Calculated properties

LAK + Boltzmann transport predicts that flat, uncovered (001) face of Al<sub>4</sub>Ca in the I4/mmm structure, ending in a layer of Al atoms (cut with its top layer 1.53 Å above the next (Al) layer, termination variant 1, primitive surface cell) (remark: the same calculation in r2SCAN missed its lab check on pure metals) has a diffuseness 1 - p of electron scattering (share of drift momentum lost, 0 if specular) of 0.212, an added resistivity times thickness per surface of a thick film of 4.55 μΩ cm nm, a diffuseness 1 - p of electron scattering (share of drift momentum lost, 0 if specular) (before relaxation) of 0.214 and an added resistivity times thickness per surface of a thick film (if it were fully diffuse) of 21.44 μΩ cm nm.
r2SCAN meta-GGA gives Si [Fd-3m, No. 227] (in shear on (111) along [11-2], other stresses relaxed) a shear modulus (at small strain) of 61 GPa.
r2SCAN+rVV10 predicts that non-polar orthorhombic Hf<sub>0.5</sub>Zr<sub>0.5</sub>O<sub>2</sub> (space group Pbcn) doped with 6.25 cat.% Te (stress-free, one quasi-random Hf15Zr15Te2O64 cell) has an effective coordination number of O of 2.9 and a mean bond length of O of 2.092 Å.
DFT-LDA gives vacancy-compensated Mg-doped Pca2₁ Hf<sub>0.5</sub>Zr<sub>0.5</sub>O<sub>2</sub>, Mg on 6.25% of cation sites and vacancies on 3.12% of O sites ((111) film at 0% biaxial strain, one quasi-random Hf15Zr15Mg2O62 cell, single domain, axis 1 the long one and 3 along the polarization as counted from fluorite) (remark: not checked against measurements) a piezoelectric constant e33 of -0.99 C/m², a piezoelectric constant e31 of -0.19 C/m², a piezoelectric constant e32 of -1.06 C/m², a piezoelectric constant e15 of 0.09 C/m² and a piezoelectric constant e24 of 0.81 C/m².
PBEsol (partly with r2SCAN force constants) + T-matrix and Boltzmann transport predicts that a Sb substitutional on Al in zincblende AlAs (charge +2, no free-carrier scattering, 1e20 defects/cm³, 300 K, relaxation-time approximation) (remark: the same calculation in r2SCAN missed its lab check on dopants that give free carriers; the defect's scattering is probably a little low; from a small supercell, whose images affect the defect strongly) has a phonon frequency (below which 50% of the heat is carried) of 1.5 THz and a phonon mean free path (below which 50% of the heat is carried) of 210 nm.
PBEsol on r2SCAN+rVV10 geometries predicts that a shorted capacitor of polar (Pca21) ZrO2 (001) between W(110) electrodes (8 cation planes thick, bcc W strained to fit the film, abrupt single-domain model, polarization counted from cubic fluorite) (remark: not checked against measurements) has an out-of-plane electric field in the film (negative if it opposes the polarization) of 0.6 MV/cm.
scalar-relativistic r2SCAN gives an isolated pair of neutral Pd and Pb atoms (lowest electronic state found, positive if the Pb end is positive) a dipole moment (0.4 Å apart) of 0.11 D, a dipole moment (0.45 Å apart) of -4.18 D, a dipole moment (0.5 Å apart) of -0.80 D, a dipole moment (0.6 Å apart) of 2.49 D, a dipole moment (0.7 Å apart) of 2.19 D and a dipole moment (0.8 Å apart) of 1.76 D.
CCSD(T)//ωB97X-D3(BJ) gives the gas-phase ion-pair formation e⁻ + AlMe(Me-amd) → AlMe⁺ + Me-amd⁻ + e⁻ (Me-amd: N,N'-dimethylacetamidinato) (remark: not checked against measurements) a thermochemical threshold energy at 0 K of 9.48 eV.
r2SCAN-D4//ωB97X-D3(BJ) gives the gas-phase dissociative electron attachment e⁻ + ZrCl3(NEtMe) → ZrCl3 + NEtMe⁻ (remark: not checked against measurements) a thermochemical threshold energy at 0 K of 3.20 eV.
scalar-relativistic MP2 predicts that an isolated system of one neutral scandium atom and one neutral manganese atom (lowest electronic state found, spin-unrestricted) (remark: unlike r2SCAN's) has a net number of unpaired spins (1.3 Å apart) of 0.00 and a net number of unpaired spins (2 Å apart) of 0.00.
r2SCAN+rVV10 gives a shorted capacitor of tetragonal (P4mm) PbTiO3 (001) between Ir-ended IrAl(001) electrodes (16 cation planes thick, ending in TiO2 below and PbO above, CsCl-type IrAl strained to fit the film, abrupt single-domain model, polarized away from the top interface) (remark: not checked against measurements) a mean out-of-plane polar cation-anion offset in the bulk of 0.41 Å.
B2GP-PLYP-D3(BJ)//ωB97X-D3(BJ) predicts that the gas-phase dissociative ionization e⁻ + ZnEt(SiMe3) → Zn(SiMe3) + C2H5⁺ + 2 e⁻ (remark: not checked against measurements) has a thermochemical threshold energy at 0 K of 10.71 eV.